PBE+D3(BJ) gives ordered WSe1.5S0.5 [Cm] a formation energy of -0.66 eV per atom.